First-principles data

According to PBEsol on r2SCAN+rVV10 geometries, an isolated slab with 8 metal-atom layers built from bulk ferroelectric Pca21 HfO2 in the (011) orientation (polar axis c, with 3 H2O taken up on each face and 1 × (H⁺ taken off on the positive face and H⁺ added on the negative face) per 37 Å² cell) (remark: not checked against measurements; rough, as the bare film leaves this phase) has an E_ads(H2O) per cell vs. the bare slab (negative = favourable) of -7.452 eV. According to PBEsol on r2SCAN+rVV10 geometries, an isolated slab with 6 metal-atom layers built from bulk ferroelectric Pca21 Hf0.5Zr0.5O2 in the (001) orientation (polar axis c, Hf and Zr in alternate planes, with 1 × (O replaced by N on the positive face and O replaced by F on the negative face) per 26 Å² cell) (remark: not checked against measurements; rough, as the bare film leaves this phase) has an energy change from the bare film (per pair of charges put on the faces, taking up HF and NH3 and giving off H2O, negative if favorable) of 1.854 eV. According to r2SCAN+rVV10, an unsupported (100) nanosheet comprising 8 cationic layers of t-ZrO2 (P42/nmc) (indexed on a 3.6 × 3.6 × 5.2 Å cell, with 1 H2O taken up on each face per 37 Å² cell) (remark: this method missed its lab check; it may have no barrier to the lower form; rough, as the bare film leaves this phase; only metastable) has an integral adsorption energy per H2O, starting from the uncovered film (negative for exothermic uptake) of -1.497 eV.